Simulation summary

| crystal | space group | system | functional | remark | result |
|---|---|---|---|---|---|
| monoclinic Al6WNb(010) surface | No. 12 | 7.7 Å thick film | DFT-r2SCAN | - | average nearest-neighbor distance ⟨dNN⟩ 2.642 Å; separation of the film's two opposite outermost atomic planes 5.787 Å; min. internuclear distance 2.547 Å |
| orthorhombic PdCs2H2(001) surface | No. 58 | 16.3 Å thick film | DFT-r2SCAN | - | electron affinity χ 0.90 eV |
| tetragonal Pt2Ru3 | No. 139 | gallium-on-platinum substitution (Ga(Pt)), 1 of 10 replaced | vdW-DF3-opt1 | doubtful: it includes the strain energy of another functional's geometry | substitutional energy -0.41 eV |
| Ti3W5 | C2/m | neutral Ti-on-W antisite (next to 2 Ti and 6 W), 24-atom cell | DFT-r2SCAN | - | average outward breathing displacement of the defect's nearest neighbours 0.027 Å; greatest distance moved by any host atom 0.083 Å |
| tetragonal AgTi2 | No. 139 | tantalum-on-silver substitution (Ta(Ag)), 1 of 9 replaced | DFT-PBEsol | - | substitutional energy 1.13 eV |
| Tl3SeF | P21/m | - | BEEF-vdW | doubtful: it includes the strain energy of another functional's geometry | formation enthalpy -0.93 eV per atom |
| Bi2O2Te | I4/mmm | Mg substituting for Bi, 25% Mg | DFT-r2SCAN | - | cell length a 3.887 Å; cell parameter along the c axis 13.39 Å; ⟨d⟩ from the doped site to its 4 NNs 2.045 Å; ΔV_atom/V_atom -0.583 % |
| monoclinic ScKSeS | No. 12 | - | DFT-PBEsol | - | computed energy band gap 1.34 eV |
| LaVO3 | R-3c | neutral V-on-La antisite, 30-atom cell | vdW-DF-cx | not the ground state | mean density of states in a window of roughly ±0.4 eV centred on EF 0.495 states/eV per atom; spin polarisation of the electronic states near the Fermi level 90.31 %; total spin moment per cell 13.95 μ_B; maximum site-projected spin moment 2.358 μ_B |
| Hf2Ga2Al | Fdd2 | (100) surface, 11.6 Å film | DFT-PBEsol | - | mean density of states in a window of roughly ±0.2 eV centred on EF 0.606 states/eV per atom |
| YLuH2O2S2 | Pm | - | LAK | doubtful: it includes the strain energy of another functional's geometry | enthalpy of mixing ΔH_mix from the P21/m end members YHOS and LuHOS 1.998 meV atom⁻¹ |
| trigonal NbZr2Hf2S10 | No. 156 | neutral vacancy on the hafnium sublattice (V(Hf)) (site 2 of 2), 45-atom supercell, referenced to the pure elements | r2SCAN+rVV10 | doubtful: it includes the strain energy of another functional's geometry | ΔEf 7.83 eV |